First-principles data

r²SCAN predicts that a Zn atom (neighbours O at 1.97, 1.97 and 2.02 Å; H at 1.64 Å; nearest metal Zn at 3.10 Å; 1.64 Å from the defect) at interstitial H (charge -1; as H on metal; nearest metals Zn at 1.6 Å, In at 2.0 Å, Ga at 2.9 Å, Ga at 3.1 Å and In at 3.3 Å) in a-InGaZnO4 at a low density of 5.24 g/cm³ (remark: not checked against measurements; a learned potential made the glass; usually not the lowest form at this charge; without the cell's charged background, about 0.2 eV higher per unit of positive charge; with the core hole its sign may differ) has a Zn 1s BE shift (initial state only) vs. mean Zn BE of the defect-free film of 0.01 eV and an initial-state contribution to the Zn 1s binding energy shift, referenced to the same atom with no defect present of 0.04 eV.